Simulation summary

Calculations on Si2H6 adsorbed on the Co/Si-terminated (100) surface of CoSi precovered with 1.3 iPr-amd per nm² (1.56 nm² cell, iPr-amd: N,N'-diisopropylacetamidinate) with optB88-vdW//rev-vdW-DF2 (remark: the same calculation in rev-vdW-DF2 missed its lab check on clean surfaces; it may split as it lands) yield a surface binding energy of the adsorbate, E_b (negative if bound) of -2.10 eV.
Calculations on CH3CH2OH/Ir(111) with 1.9 EtCp nm⁻² preadsorbed (A = 1.61 nm²) with r²SCAN+rVV10//rev-vdW-DF2 (remark: the same calculation in rev-vdW-DF2 missed its lab check on clean surfaces) yield a surface binding energy of the adsorbate, E_b (negative if bound) of -0.75 eV.
Calculations on adsorption of SiH2I2 on fluorinated anatase TiO2(101) bearing 5.2 terminal and 5.2 bridging F per nm² (molecular adsorption, coverage 0.86 nm⁻²) with ωB97M-V//r²SCAN+rVV10 (remark: not checked against measurements; at best metastable, as a reacted form is lower in r2SCAN+rVV10) yield an adsorption energy, negative when adsorption is favourable of -0.47 eV.
With RPBE//rev-vdW-DF2, we obtain for CH3CH2OH* on F-precovered Rh(111), 9.9 F nm⁻² (A = 1.01 nm²) (remark: the same calculation in rev-vdW-DF2 missed its lab check on clean surfaces) a surface binding energy of the adsorbate, E_b (negative if bound) of -0.78 eV and a change in adsorbate binding energy from the clean surface (positive = weakened, negative = strengthened) of -0.82 eV.
With r²SCAN+rVV10//rev-vdW-DF2, we obtain for SiH3N(CH3)2 adsorbed on Ni-terminated δ-Ni2Si(100) (axes b < a < c) precovered with 22.9 Ni per nm² (A = 1.05 nm²) (remark: the same calculation in rev-vdW-DF2 missed its lab check on clean surfaces; may include the slab's own magnetism; a pose with a barely broken bond is lower; an adsorbed state may be short-lived; it may split as it lands) a surface binding energy of the adsorbate, E_b (negative if bound) of -2.18 eV.
With RPBE-D3//r²SCAN+rVV10, we obtain for ClF3 adsorbed on fluorinated bixbyite Y2O3(111) with 3.1 bridging F per nm² (molecular adsorption, coverage 0.52 nm⁻²) (remark: not checked against measurements; at best metastable, as a reacted form is lower in r2SCAN+rVV10) an adsorption energy, negative when adsorption is favourable of -1.65 eV.
Calculations on HCOOH adsorbed on fluorinated bixbyite In2O3(111), with 3.4 bridging F per nm² (coverage 0.56 per nm², intact) with ωB97M-V//r²SCAN+rVV10 (remark: not checked against measurements; at best metastable, as a reacted form is lower in r2SCAN+rVV10; a bond of the surface opens) yield an adsorption energy, negative when adsorption is favourable of -1.29 eV.
With RPBE//rev-vdW-DF2, we obtain for MoO2(acac)2 adsorbed on Mo(110) precovered with 1.1 acac per nm² (1.75 nm² cell, acac: acetylacetonate) (remark: the same calculation in rev-vdW-DF2 missed its lab check on clean surfaces; the program warned about an electronic state; the search may have missed a lower arrangement of the layer) a surface binding energy of the adsorbate, E_b (negative if bound) of -2.29 eV.
With HSE06-D3//r²SCAN+rVV10, we obtain for OH adsorbed on the clean m-ZrO2(001) surface (molecular adsorption, coverage 0.93 nm⁻²) (remark: not checked against measurements; the surface is metastable, as it has a lower form; a bond of the surface opens) an adsorption energy, negative when adsorption is favourable of -2.37 eV.
Calculations on trisilylamine adsorbed on Ge(100)-(2×1), with one Cl on each dimer atom (molecular adsorption, coverage 0.78 nm⁻²) with RPBE-D3//r²SCAN+rVV10 (remark: not checked against measurements; at best metastable, as a reacted form is lower in r2SCAN+rVV10) yield an adsorption energy, negative when adsorption is favourable of -0.30 eV.
Calculations on SiMe3(NMe2) adsorbed on α-quartz SiO2(10-10) with 7.6 vicinal silanols per nm² (molecular adsorption, coverage 0.76 nm⁻²) with rev-vdW-DF2//r²SCAN+rVV10 (remark: the same calculation in r2SCAN+rVV10 missed its lab check; at best metastable, as a reacted form is lower in r2SCAN+rVV10) yield an adsorption energy, negative when adsorption is favourable of -0.87 eV.
Calculations on the O2 adsorption complex on clean Ru(10-10) (molecular adsorption, coverage 1.09 nm⁻²) with rev-vdW-DF2 (remark: the same calculation in r2SCAN+rVV10 missed its lab check; at best metastable, as a reacted form is lower in r2SCAN+rVV10) yield an adsorption energy, negative when adsorption is favourable of -2.13 eV.